{"compound": "triclinic HfZrTaNb5S12", "space_group": "P1, No. 1", "method": "GFN1-xTB (tight binding)", "remark": "doubtful", "hole eff. mass (directional harmonic avg.) [m0]": 5.196}
{"compound": "orthorhombic Ag2Au2TeSe", "space_group": "Cmm2, No. 35", "method": "r2SCAN+D3(BJ)", "hole eff. mass (directional harmonic avg.) [m0]": 0.272, "maximum zone-centre vibrational frequency of the computational cell [cm-1]": 221.6}
{"compound": "orthorhombic LuAlTa2O8", "space_group": "Cmmm, No. 65", "method": "r²SCAN", "hole eff. mass (directional harmonic avg.) [m0]": 2.782}
{"compound": "monoclinic Cu2HgGeS3Se", "space_group": "Cm, No. 8", "method": "r²SCAN", "remark": "doubtful: the gap is so narrow that the bands may be inverted", "hole eff. mass (directional harmonic avg.) [m0]": 0.370}
{"compound": "tetragonal Sr2PdH4", "space_group": "I4/mmm, No. 139", "method": "r²SCAN", "hole eff. mass (directional harmonic avg.) [m0]": 0.941}
{"compound": "rhombohedral In3GaP3Sb", "space_group": "R3m, No. 160", "method": "r²SCAN", "hole eff. mass (directional harmonic avg.) [m0]": 0.131}
{"compound": "cubic LiZrIrGe", "space_group": "F-43m, No. 216", "method": "WC", "hole eff. mass (directional harmonic avg.) [m0]": 0.634}
{"compound": "monoclinic Ba3SrHf2Se6S2", "space_group": "C2, No. 5", "method": "r²SCAN", "remark": "doubtful", "hole eff. mass (directional harmonic avg.) [m0]": 1.546}
{"compound": "monoclinic Lu2TiO5", "space_group": "C2/c, No. 15", "method": "AK13", "remark": "doubtful", "hole eff. mass (directional harmonic avg.) [m0]": 3.467}
{"compound": "monoclinic CsAlTe2", "space_group": "C2/c, No. 15", "method": "DFT-LDA", "hole eff. mass (directional harmonic avg.) [m0]": 0.920}
{"compound": "monoclinic AlGa5Te6", "space_group": "Cm, No. 8", "method": "DFT-LDA", "hole eff. mass (directional harmonic avg.) [m0]": 0.239, "energy of mixing ΔE_mix (reference states: GaTe and AlTe, both in space group C2/m) [meV/atom]": -3.689}
{"compound": "trigonal NaGeP", "space_group": "P3m1, No. 156", "method": "MS2", "hole eff. mass (directional harmonic avg.) [m0]": 0.521}